| formula | space group | method | result |
|---|---|---|---|
| Rh8Sn | I4/mmm | r2SCAN meta-GGA | Rh 4d orbital occupancy per atom 8.2; centre of gravity of the occupied Rh 4d states with respect to the Fermi energy -2.89 eV; Sn 5s orbital occupancy per atom 1.3; centre of gravity of the occupied Sn 5s states with respect to the Fermi energy -8.81 eV; Sn 5p orbital occupancy per atom 2.6; centre of gravity of the occupied Sn 5p states with respect to the Fermi energy -4.42 eV |
| BaMg2In4Ga | R-3m | r2SCAN meta-GGA | Ga 4s orbital occupancy per atom 1.3; centre of gravity of the occupied Ga 4s states with respect to the Fermi energy -5.62 eV; Ga 4p orbital occupancy per atom 2.0; centre of gravity of the occupied Ga 4p states with respect to the Fermi energy -4.05 eV |
| RbSmMo2O8 | Pbcn | r2SCAN meta-GGA | O 2p orbital occupancy per atom 4.8; centroid of the occupied O 2p PDOS (E_VBM = 0) -1.92 eV |
| K2Zn2BiAs | P-6m2 | r2SCAN+rVV10 | K 3p orbital occupancy per atom 6.0; centre of gravity of the occupied K 3p states with respect to the Fermi energy -14.94 eV; Zn 3d orbital occupancy per atom 10; centre of gravity of the occupied Zn 3d states with respect to the Fermi energy -7.69 eV; Bi 6s orbital occupancy per atom 1.8; centre of gravity of the occupied Bi 6s states with respect to the Fermi energy -11.12 eV |
| Y3Ag2Ga4 | C2/m | r2SCAN meta-GGA | Y 4d orbital occupancy per atom 2.1; centre of gravity of the occupied Y 4d states with respect to the Fermi energy -2.45 eV; Ag 4d orbital occupancy per atom 9.7; centre of gravity of the occupied Ag 4d states with respect to the Fermi energy -5.53 eV; Ga 4s orbital occupancy per atom 1.1; centre of gravity of the occupied Ga 4s states with respect to the Fermi energy -6.84 eV |
| LaMgCuGa2 | I-4m2 | r2SCAN meta-GGA | La 5d orbital occupancy per atom 2.2; centre of gravity of the occupied La 5d states with respect to the Fermi energy -1.88 eV; La 4f orbital occupancy per atom 0.1; centre of gravity of the occupied La 4f states with respect to the Fermi energy -1.34 eV; Cu 3d orbital occupancy per atom 9.7; centre of gravity of the occupied Cu 3d states with respect to the Fermi energy -2.76 eV |
| MnFe | Pmma | r2SCAN meta-GGA | Mn 3d orbital occupancy per atom 5.6; centre of gravity of the occupied Mn 3d states with respect to the Fermi energy -3.00 eV; Fe 3d orbital occupancy per atom 6.8; centre of gravity of the occupied Fe 3d states with respect to the Fermi energy -2.68 eV |
| ZrNiAl-type LaPtSn | - | r2SCAN meta-GGA | Sn 5s orbital occupancy per atom 1.4; centre of gravity of the occupied Sn 5s states with respect to the Fermi energy -7.89 eV; Sn 5p orbital occupancy per atom 2.7; centre of gravity of the occupied Sn 5p states with respect to the Fermi energy -3.12 eV |